First-principles data

Sn2GeSi5 (Cm), +1% uniaxial strain along [100] / GGA-PBEsol / length of lattice vector a: 15.18 Å / lattice parameter b: 4.035 Å / unit-cell edge length c: 6.974 Å / D_calc: 3.951 g/cc / mean nearest-neighbour distance: 2.438 Å / shortest center-to-vertex distance in the Si coordination polyhedron: 2.379 Å
HfZr3O8 (I-42m), +1.5% uniaxial strain along [110] / GGA-PBEsol / length of lattice vector a: 5.076 Å / unit-cell edge length c: 10.32 Å / D_calc: 7.248 g/cc / mean nearest-neighbour distance: 2.067 Å / shortest center-to-vertex distance in the Zr coordination polyhedron: 2.066 Å / largest Zr–ligand distance in the first coordination shell: 2.096 Å